With r²SCAN, we obtain for an ordered alloy with magnesium at a site fraction x = 1/16 on the ruthenium sublattice of Ru in P63/mmc, no. 194 (neutral Ru15Mg cell of symmetry P-6m2) (remark: good to about 1 Å³) a ΔV per Mg atom vs. the undoped host of 2.4 Å³.